First-principles data

DD-r²SCANH with spin-orbit coupling run on NaZrMnH6 (P6_3mc) finished: computed band gap = 2.29 eV
GGA-PBEsol run on Cs2LiLuBr6 (P-3m1) finished: computed band gap = 4.30 eV